Computed values

Crystal & Space group & System & Theory & Remark & Result \\
\hline
monoclinic HfO2 & P21/c & Sn on Hf's site next to interstitial N, charge 0, spin 1/2, about C1 symmetry, nucleus: Hf with 7 O at 2.10 to 2.26 Å and 1 N at 2.25 Å, 2.25 Å from the atom with the most spin & DFT-HSE06 & the isotropic part lacks core polarization & isotropic ¹⁷⁷Hf hyperfine coupling a -11.8 MHz; axial ¹⁷⁷Hf hyperfine coupling b (A∥ = a + 2b) 1.82 MHz \\
the reaction RhCl(CO)2* → RhCl(CO)* + CO* on Rh(211) precovered with 10.3 B per nm² & - & 1.07 nm² cell & r²SCAN+rVV10//rev-vdW-DF2 & the same calculation in rev-vdW-DF2 missed its lab check on clean surfaces' barriers; it may split as it lands; the slab's lower magnetic state isn't used & activation barrier from the adsorbed reactant 0.18 eV \\
bare Mo(110) surface & - & intact adsorbed tBuOH, adsorbed at a surface density of 0.89 × 10¹⁴ per cm² & r²SCAN on r²SCAN+rVV10 geometries & - & work function with the adsorbate 3.49 eV \\
amorphous InGaZnO$_4$ with 6.9 OH/nm² & - & band of the O-H stretch of OH bonded to Ga (one mode per cell) at the reacting site after the step O-H* + O-AlMe2* → (O)2AlMe* + CH4 (earlier: AlMe3 monomer binds at O-H and loses Me as CH4), cell covering 1.2 square nanometres & rev-vdW-DF2 & not checked against measurements; one small patch, and a learned potential made the glass; the product may have lower forms & infrared intensity (per cell, field normal to the surface) 4.8 km/mol \\
bare Cu(111) surface & - & surface Cu atom (bonded to 9 Cu, and to Ir of the adsorbate; 0.1 Å above the adsorbate-free surface's top heavy atom; one of 4 alike) beside intact adsorbed (1,3-cyclohexadiene)(methylcyclopentadienyl)iridium, adsorbed at a surface density of 0.67 × 10¹⁴ per cm² & PBEsol ΔSCF on r²SCAN+rVV10 geometries & its lab check passed, but had no case like this; partly dissociated, with a bond stretched by over 18% & core-level Cu 2p3/2 binding energy (from the Fermi level, calibrated to one measured line) 932.44 eV; core-level Cu 2p3/2 binding-energy shift (relative to the substrate's own line) -0.37 eV \\
zinc blende GaP & F-43m & nearest-neighbor $\mathrm{V_{Ga}}$–$\mathrm{S_{P}}$ pair, most favourable atomic arrangement for each defect charge & DFT-r2SCAN & not checked against measurements & lowest principal value of the elastic dipole (positive if it expands the crystal) (charge -2, Fermi level at the valence band top) -6.4 eV; middle principal value of the elastic dipole (positive if it expands the crystal) (charge -2, Fermi level at the valence band top) -6.4 eV; highest principal value of the elastic dipole (positive if it expands the crystal) (charge -2, Fermi level at the valence band top) -5.8 eV \\
amorphous SiO$_2$ with 4.1 OH/nm² & - & band of the Hf-O stretch of O bonded to C and Hf (mixed with the O-C stretch of CH3 bonded to O; one mode per cell) at the reacting site after the step O-H* + O-Hf(OMe)3* → (O)2Hf(OMe)2* + MeOH (earlier: Hf(OMe)4 monomer binds at O-H and loses OMe as MeOH), cell covering 1.5 square nanometres & r²SCAN+rVV10 & such values missed their lab check in r2SCAN+rVV10; one small patch, and a learned potential made the glass; the product may have lower forms & harmonic wavenumber 536 cm-1; harmonic wavenumber with D in place of H 509 cm-1 \\
unpassivated Ge(111)-2×2 surface with germanium adatoms & - & reaction Si3H8(g) → Si2H5* + SiH3* (dissociative adsorption; Si2H5 goes to the Ge rest atom and SiH3 to the Ge adatom) at an adatom and the nearest rest atom (bare Ge and bare Ge), cell cross-section 1.66 nm² parallel to the surface & r²SCAN+rVV10 & - & Si-Ge distance at the transition state (a bond that the reaction forms, shorter of two) 2.68 Å; Si-Ge distance at the transition state (a bond that the reaction forms, longer of two) 2.82 Å; Si-Si distance at the transition state (a bond that the reaction breaks) 2.58 Å; lower bound on the transition state's imaginary frequency 173 cm-1 \\
Mo2N & I41/amd & interstitial Pd & optB86b-vdW on r²SCAN geometries & not checked against measurements; the host's order may not be its lowest; the perfect host can distort, which makes this less sure; a lower, disordered structure isn't counted & solution energy (against bulk Pd) 4.02 eV \\
4H-SiC & P63mc & Be on Si's site next to N on C's site, 4H polytype, charge 0, spin 1/2, on the hexagonal site of C and the hexagonal site of Si, about Cs symmetry, nucleus: C with 1 Be at 1.81 Å and 3 Si at 1.85 to 1.87 Å, 3.17 Å from the atom with the most spin, mean of 2 alike & r²SCAN on HSE06 geometries & - & net spin on the atom (in its Voronoi cell) 0.065 electrons \\
HfZrO$_4$ & Cmmm & $\mathrm{Se_{O}}$ defect, at the 4j Wyckoff position with 2 Hf and 1 Zr nearest neighbors at an average distance of 2.10 Å & DFT-HSE06 & an unsure finite-size correction; the host's gap may be too narrow & transition level above valence band (+6/+4) 1.57 eV; transition level below conduction band (+6/+4) 3.79 eV \\
hydroxylated α-Al2O3(0001), with 15.3 bridging OH per nm² & - & band of the rock of CH3 bonded to Si (the 2nd highest in wavenumber of 3 such; 2 modes per cell) at the reacting site before the step O-SiMe3* + TiCl4 → O-TiCl3* + SiMe3Cl (earlier: SiMe3(NMe2) binds at O-H and loses NMe2 as HNMe2), 1.4 nm² cell & r²SCAN+rVV10 & such values missed their lab check in r2SCAN+rVV10 & harmonic wavenumber (intensity-weighted mean) 761 cm-1 \\